Crystal; Method; Length of the Mo-Cl bond to the dissociating ligand before dissociation [Å]; sum of Wiberg-Mayer bond orders to the leaving ligand; Relaxed bond stiffness (inverse compliance) of the bond being cleaved [N/m]; Bader charge of the leaving ligand in the reactant [e]; Electronic dissociation energy with fragments kept at their geometries in the reactant [kJ mol⁻¹]
gas-phase reaction MoO2Cl2 → MoO2Cl + Cl; PBE0-D3(BJ); 2.246; 0.85; 282; -0.49; 430
gas-phase reaction MoCl6 → MoCl5 + Cl; PBE0-D3(BJ); 2.279; 0.94; 202; -0.39; 231